Simulation summary

[r2SCAN+rVV10] amorphous ZrF4, top Zr atom (originally bonded to 6 F) carrying 4 OCH3 (the surface has 4 F fewer), 1.39 nm² cell (remark: a state may be metastable; one site of one small amorphous model): Bader charge q of the zirconium atom = 2.74 e, total ligand charge by Bader partitioning = -2.39 e, Δz of the Zr atom (positive outward) = -0.15 angstrom, minimum Zr-surface bond length = 2.10 angstrom, remaining surface coordination of the Zr atom, ligands excluded = 3